Compound  Case  Functional  Remark  Result
gaseous MoCpMe⁺  quartet, cation of: (cyclopentadienyl)(methyl)molybdenum  ωB97X-D3(BJ)  -  zero-point energy 3.236 eV
gaseous CoF(CO)3  name: tricarbonylfluorocobalt  ωB97X-D3(BJ)  a ground state's spin is unsure  zero-point energy 0.671 eV; lowest harmonic wavenumber 54 cm-1; highest harmonic wavenumber 2241 cm-1
gaseous Ni(N2)⁺  doublet, cation of: (dinitrogen)nickel  ωB97X-D3(BJ)  -  zero-point energy 0.202 eV
gaseous MoCl4(PMe3)⁺  doublet, cation of: tetrachloro(trimethylphosphine)molybdenum  ωB97X-D3(BJ)  -  zero-point energy 3.325 eV
gaseous Ni(CO)2(PMe3)⁺  doublet, cation of: dicarbonyl(trimethylphosphine)nickel  ωB97X-D3(BJ)  -  zero-point energy 3.560 eV
gaseous Ga(CH2SiMe3)Cl2⁻  doublet, anion of: dichloro(trimethylsilylmethyl)gallium  ωB97X-D3(BJ)  -  zero-point energy 3.813 eV
gaseous MoCp(NH2)2⁻  triplet, anion of: diamido(cyclopentadienyl)molybdenum  ωB97X-D3(BJ)  a ground state's spin is unsure  zero-point energy 3.602 eV
gaseous IrH3⁻  doublet, anion of: iridium trihydride  ωB97X-D3(BJ)  -  zero-point energy 0.475 eV
gaseous GeCpCl3⁺  doublet, cation of: trichloro(cyclopentadienyl)germane  ωB97X-D3(BJ)  -  zero-point energy 2.401 eV
gaseous GeClBr2⁺  singlet, cation of: dibromochlorogermyl radical  ωB97X-D3(BJ)  -  zero-point energy 0.101 eV
gaseous Se(NEtMe)(OH)  name: (ethylmethylamido)(hydroxo)selenium  ωB97X-D3(BJ)  -  zero-point energy 3.428 eV
gaseous MoOCl(OH)  name: chloro(hydroxo)oxomolybdenum  ωB97X-D3(BJ)  -  zero-point energy 0.460 eV; lowest harmonic wavenumber 109 cm-1; highest harmonic wavenumber 3942 cm-1